DFT results

When the reaction RuO(dmpd)* → RuO* + dmpd* on Ru(10-15) (dmpd: 2,4-dimethylpentadienyl) is calculated with rev-vdW-DF2 (remark: this method puts whole depositions too far uphill), the reaction energy for separately adsorbed reactants and products is -0.83 eV.

We ran r2SCAN-D4/SMD//B3LYP-D4 with no outer waters on the aqueous conversion of [Co(CO3)(H2O)4] (distorted octahedral, quartet, ligand bound by 2 O) to [Co(CO3)(H2O)5] (octahedral, quartet, ligand bound by 1 O) (balanced by liquid water; ligand, in any protonation state: carbonate) (remark: not checked against measurements) and found that its standard-state Gibbs free energy change (25 °C) is 9.0 kJ mol⁻¹.

When zinc blende ZnO doped with In on 4.17% of cation sites, charge-compensated by cation vacancies on 2.08% of cation sites (fully relaxed, single Zn$_{45}$In$_{2}$O$_{48}$ SQS) is calculated with r2SCAN+rVV10, the V/N$_{cation}$ is 23.65 Å³.

We ran rev-vdW-DF2 on the band of the bend of OH bonded to Si (the highest in wavenumber of 4 such; one mode per cell) at the reacting site before the step O-H* + Hf(NEtMe)4 → O-Hf(NEtMe)3* + HNEtMe on OH-terminated amorphous SiO$_{2}$ (4.1 OH nm⁻²) (cell area 1.5 nm²) (remark: such values missed their lab check in r2SCAN+rVV10; one small patch, and a learned potential made the glass) and found that its ω$_{harm}$ is 1143 cm⁻¹.

When a 4-atom Bi cluster on Si(111), with one H on each top Si atom (unreacted with the surface) is calculated with GGA-PBEsol (remark: the same calculation in r2SCAN+rVV10 missed its lab check; the flat form isn't level), the energy of the heaped or upright form less the flat-lying form is -1.80 eV.

We ran BEEF-vdW on rescaled rev-vdW-DF2 geometries on Ag substituting for one Co atom at a depth of 0.1 Å in Co/Si-terminated CoSi(100) (remark: the same calculation in rev-vdW-DF2 missed its lab check on pure metals) and found that its segregation energy relative to the equivalent site 4.3 Å below the surface (negative if this site is favored) is -2.34 eV.

When a C-on-O substitution (C$_{O}$) in corundum (Al$_{2}$O$_{3}$) (charge -1, spin 1/2, about C2 symmetry, nucleus: O with 4 Al at 1.85 to 1.96 Å, 2.73 Å from the atom with the most spin, mean of 2 alike) is calculated with PBEsol on HSE06 geometries, the ¹⁷O isotropic hyperfine coupling constant is -28.8 MHz, the oxygen-17 anisotropic hyperfine constant b, defined by A∥ = a + 2b is -6.12 MHz, the ¹⁷O nuclear quadrupole coupling e²Qq/h is 2.17 MHz and the spin density integrated over the atom's Voronoi cell is 0.044 electrons.

We ran optB88-vdW//r2SCAN+rVV10 on (cyclopentadienyl)tris(dimethylamido)hafnium adsorbed on a full inhibitor layer of 3-hexyne (bound by hexyne → C6H9* + ½ H2; 3.4 per nm²) on bare W(110) (1.48 nm² cell) (remark: not checked against measurements) and found that its molecular adsorption energy (negative if bound) is -1.00 eV.

When tetragonal (P42/nmc) HfO2 with Ti on 6.25% of the cation sites (clamped to the polar phase's (001) plane at -3% biaxial strain, in its own lowest orientation, one quasi-random Hf30Ti2O64 cell) is calculated with GGA-PBEsol (remark: the same calculation in r2SCAN+rVV10 missed its lab check; the tetragonal cell is distorted, and is tetragonal only on average), the relative energy with respect to the ferroelectric Pca2_1 film is 22.0 meV per formula unit.

We ran harmonic transition-state theory on r2SCAN+rVV10//rev-vdW-DF2 on the reaction (Cp)* → CHCHCHCHCH* on Al-terminated θ-CuAl2(001) (remark: the same calculation in rev-vdW-DF2 missed its lab check on barriers) and found that its log10 of the forward rate constant in s⁻¹ at 200 °C is -2.7, its log10 of the forward rate constant in s⁻¹ at 300 °C is -0.1, its log10 of the forward rate constant in s⁻¹ at 400 °C is 1.7 and its log10(k_−1/s⁻¹), reverse step, T = 300 °C is -0.6.

We ran r2SCAN meta-GGA on an O atom (bonded to 4 In; 3.60 Å from the defect) at interstitial H (charge +1; as a hydroxyl; nearest metals In at 2.5 Å, In at 2.6 Å, In at 2.6 Å, In at 2.9 Å and In at 3.1 Å) in amorphous In-Ga-Zn oxide (In:Ga:Zn = 10:1:1) (remark: not checked against measurements; a learned potential made the glass; without the cell's charged background, about 0.2 eV higher per unit of positive charge; with the core hole its sign may differ) and found that its O 1s XPS binding energy shift (initial-state approximation) referenced to the mean of all O sites in the defect-free film is -0.20 eV and its initial-state O 1s core-level shift (CLS) from the same atom's binding energy in the pristine structure is -0.19 eV.

We ran PBEsol (partly with r2SCAN force constants) + T-matrix and Boltzmann transport on B on Mg's site in MgO (space group Fm-3m) (charge +1, B relaxed off the site, no free-carrier scattering, 1e20 defects/cm³) (remark: the same calculation in r2SCAN missed its lab check on dopants that give free carriers) and found that its average defect scattering rate of 2 THz phonons from mass contrast alone is 0.029 ns⁻¹, its average defect scattering rate of 3 THz phonons from mass contrast alone is 0.15 ns⁻¹, its average defect scattering rate of 4 THz phonons from mass contrast alone is 0.47 ns⁻¹, its average defect scattering rate of 6 THz phonons from mass contrast alone is 2.4 ns⁻¹, its average defect scattering rate of 8 THz phonons from mass contrast alone is 11 ns⁻¹ and its average defect scattering rate of 12 THz phonons from mass contrast alone is 14 ns⁻¹.